DFT results

Ag3Cl5F (space group Imm2, orthorhombic)
functional: r2SCAN+D3(BJ)
calculated E_gap: 0.00 eV

GaAlAs2 (space group Pm, monoclinic), neutral As self-interstitial, 48-atom cell
functional: PBEsol
remark: doubtful: the moment doesn't fit the electron count, so bands are partly filled on this k-mesh
total magnetic moment per cell: 0.868 μB
maximum local spin moment: 0.139 μB